[r2SCAN+rVV10] rutile SnO₂(110) terminated by 4.7 terminal and 4.7 bridging OH groups per nm², reaction O-H* + Ru(EtCp)2 → O-Ru(EtCp)* + EtCpH (Ru(EtCp)2 = bis(ethylcyclopentadienyl)ruthenium), A = 1.29 nm² per cell (remark: sensitive to the slab's thickness): lower bound on the imaginary frequency of the transition state = 1161 1/cm, ZPE correction to the transition-state energy, relative to the separated reactants = -0.17 eV
[r2SCAN+rVV10] Si-OH/Ge-H-terminated Si₀.₅Ge₀.₅(100), every dimer having OH on its Si and H on its Ge, on alternate sides of the row, reaction Ge-H* + MoCl5 → Ge-MoCl4* + HCl, A = 1.22 nm² per cell (remark: an unconfirmed saddle; one random arrangement of the alloy): lower bound on the imaginary frequency of the transition state = 111 1/cm
[r2SCAN+rVV10] amorphous Si₃N₄ with 4.3 NH₂ and 4.3 NH per 100 Å² of surface, reaction N-H* + Al(iBu)3 → N-Al(iBu)2* + isobutane (Al(iBu)3 = triisobutylaluminium), A = 2.33 nm² per cell (remark: one patch of a glass that a learned potential made; the slab has a lower form): lower bound on the imaginary frequency of the transition state = 932 1/cm, ZPE correction to the transition-state energy, relative to the separated reactants = 0.02 eV
[r2SCAN+rVV10] clean W(110) surface, reaction WF6 → WF5* + F*, A = 1.13 nm² per cell: lower bound on the imaginary frequency of the transition state = 19 1/cm, ZPE correction to the transition-state energy, relative to the separated reactants = 0.01 eV
[r2SCAN+rVV10] hydroxylated (1̄11) surface of monoclinic ZrO₂, with 4.5 bridging OH groups per nm², reaction Ru(acac)2(CO)2 → Ru(acac)(CO)2* + acac* (Ru(acac)2(CO)2 = bis(acetylacetonato)dicarbonylruthenium), A = 1.33 nm² per cell: lower bound on the imaginary frequency of the transition state = 99 1/cm, ZPE correction to the transition-state energy, relative to the separated reactants = 0.01 eV
[r2SCAN+rVV10] hydroxylated α-cristobalite SiO₂(101) (4.9 single silanols/nm²), reaction O-H* + Hf(MeCp)2Me(OMe) → O-Hf(MeCp)2(OMe)* + CH4 (Hf(MeCp)2Me(OMe) = methoxo(methyl)bis(methylcyclopentadienyl)hafnium), A = 1.63 nm² per cell: lower bound on the imaginary frequency of the transition state = 335 1/cm
[r2SCAN+rVV10] clean Pt(111) surface, reaction C4H7O* + H2 → butanal + H* at a full inhibitor layer of butanal (bound by butanal → C4H7O* + ½ H2; 5.4 per nm²), A = 1.67 nm² per cell (remark: an unconfirmed saddle): lower bound on the imaginary frequency of the transition state = 490 1/cm, ZPE correction to the transition-state energy, relative to the separated reactants = 0.09 eV
[r2SCAN+rVV10] amorphous MoO₃ with 4.1 OH/nm² (model of the native oxide on Mo), reaction O-H* + Mo(C6H6)2 → O-Mo(C6H6)(C6H6·H)*, A = 1.46 nm² per cell (remark: a structure isn't fully relaxed; an unconfirmed saddle; one patch of a glass that a learned potential made): lower bound on the imaginary frequency of the transition state = 1036 1/cm
[r2SCAN+rVV10] Co(0001)-(1×1)-H with H in fcc sites, reaction Ru(EtCp)2 → Ru(EtCp)* + EtCp* (Ru(EtCp)2 = bis(ethylcyclopentadienyl)ruthenium), A = 0.84 nm² per cell (remark: an unconfirmed saddle): lower bound on the imaginary frequency of the transition state = 24 1/cm
[r2SCAN+rVV10] amorphous Ta₂O₅ with 4.7 OH/nm², reaction O-H* + Mo(MeCp)(CO)2(NO) → O-Mo(CO)2(NO)* + MeCpH (Mo(MeCp)(CO)2(NO) = dicarbonyl(methylcyclopentadienyl)(nitrosyl)molybdenum), A = 1.27 nm² per cell (remark: one patch of a glass that a learned potential made; the slab has a lower form): lower bound on the imaginary frequency of the transition state = 943 1/cm, ZPE correction to the transition-state energy, relative to the separated reactants = -0.13 eV
[r2SCAN+rVV10] amorphous WO3 with 4.1 OH per nm² (a model of tungsten's native oxide), carrying the product of Mo(PhEt)2 → Mo(PhEt)* + PhEt, reaction Mo(PhEt)* + H2 → MoH(PhEt·H)*, A = 1.46 nm² per cell (remark: one patch of a glass that a learned potential made; the precursor's own reaction is doubtful): lower bound on the imaginary frequency of the transition state = 209 1/cm
[r2SCAN+rVV10] hexagonal-phase La₂O₃(0001) hydroxylated to 10.0 OH groups/nm², reaction O-H* + MoF6 → O-MoF5* + HF (with that O pulled off the surface in the product's settled form), A = 1.20 nm² per cell (remark: an unconfirmed saddle; the slab has a lower form; the surface has many forms, and lower ones may exist): lower bound on the imaginary frequency of the transition state = 85 1/cm
[r2SCAN+rVV10] Ru(C₆H₆)(chd)-exposed amorphous Al₂O₃ (7.2 OH·nm⁻²) carrying O-Ru(C₆H₆)(chd·H)* from reaction with O-H*, reaction Ru(C6H6)(chd·H)* + H2 → Ru(chd·H)(H2)* + C6H6 (with the co-reactant's H-H bond parted), A = 1.11 nm² per cell (remark: one patch of a glass that a learned potential made; the slab has a lower form): lower bound on the imaginary frequency of the transition state = 198 1/cm, ZPE correction to the transition-state energy, relative to the separated reactants = 0.08 eV
[r2SCAN+rVV10] O-precovered Ru(0001) (θ = 0.25 ML, hcp hollows, 2×2 structure), reaction MoCl5 → MoCl4* + Cl*, A = 1.01 nm² per cell: lower bound on the imaginary frequency of the transition state = 78 1/cm, ZPE correction to the transition-state energy, relative to the separated reactants = 0.02 eV
[r2SCAN+rVV10] amorphous HfO₂ at an OH density of 6.7 per nm² on which Ru(cymene)(chd) has bound as O-Ru(cymene)(chd·H)* by taking H from a surface O-H*, reaction Ru(cymene)(chd·H)* + H2 → RuH(cymene)(chd·H)* + H* (with that H on an atom that held the fragment), A = 1.19 nm² per cell (remark: one patch of a glass that a learned potential made): lower bound on the imaginary frequency of the transition state = 858 1/cm
[r2SCAN+rVV10] NH-terminated TiN(111) (a full NH monolayer on the sites of the next N layer), reaction MoF6 → MoF5* + F*, A = 0.93 nm² per cell (remark: a structure isn't fully relaxed): lower bound on the imaginary frequency of the transition state = 37 1/cm, ZPE correction to the transition-state energy, relative to the separated reactants = 0.05 eV